Computed values

compound & case & functional & remark & result \\
\hline
As-for-Ga substitution in a freestanding monolayer of GaSe & - & r2SCAN+rVV10 + spin-orbit coupling & an unsure charge correction; such values missed their lab check & E(-/2-) - E$_{VBM}$ 2.57 eV; E$_{CBM}$ - E(-/2-) 0.00 eV; vacuum-aligned ε(-1/-2) -3.49 eV \\
zinc blende GaP & Re incorporated on the Ga sublattice (ReGa) & r2SCAN with HSE06 band edges & spin-orbit coupling matters here, and is left out; less sure for a partly filled d or f shell; a charge may not be stable & E(-/2-) - E$_{VBM}$ 2.25 eV; E$_{CBM}$ - E(-/2-) 0.01 eV \\